compound & system & functional & intrinsic atomic orbital charge on Cu [e] & intrinsic atomic orbital charge on the L-tartrate ligand [e] & mean intrinsic atomic orbital charge per water ligand [e] & intrinsic atomic orbital charge on the most positive H [e] & spin population on Cu \\
\hline
aqueous [Cu(C4H3O6)(H2O)3]⁻ & square pyramidal, doublet, ligand bound by 1 alcohol O and 1 carboxyl O, protonated at alcohol O; ligand, in any protonation state: L-tartrate & ωB97M-V/SMD//B3LYP-D4 with no outer waters & 1.38 & -2.52 & 0.05 & 0.439 & 0.72 \\